Computed values

crystal & symmetry & case & functional & remark & isotropic ⁶⁷Zn hyperfine coupling a [MHz] & axial ⁶⁷Zn hyperfine coupling b (A∥ = a + 2b) [MHz] \\
\hline
Si & - & zinc on a lattice site complexed with zinc on a lattice site, charge -1, spin 1/2, about C2h symmetry, nucleus: Zn with 3 Si at 2.33 to 2.38 Å and 1 Zn at 2.87 Å, part of the defect, 2.38 Å from the atom with the most spin, mean of 2 alike & PBEsol on HSE06 geometries & probably depends on the cell's size; the isotropic part lacks core polarization & -4.86 & 4.82 \\
InGaZnO4 & P2/m & Si on Ga's site next to a vacancy of Ga, Ga and Zn ordered in rows, charge -1, spin 1/2, about C1 symmetry, nucleus: Zn with 4 O at 1.91 to 2.01 Å, 2.27 Å from the atom with the most spin & r2SCAN on HSE06 geometries & this charge is never the stable one; the isotropic part lacks core polarization & -35.1 & 5.94 \\
wurtzite ZnO & P63mc & Au on Zn's site, charge 0, spin 1/2, about Cs symmetry, nucleus: Zn with 4 O at 1.95 to 2.02 Å, 2.97 Å from the atom with the most spin, mean of 2 alike & PBEsol on HSE06 geometries & the isotropic part lacks core polarization & -3.87 & -0.72 \\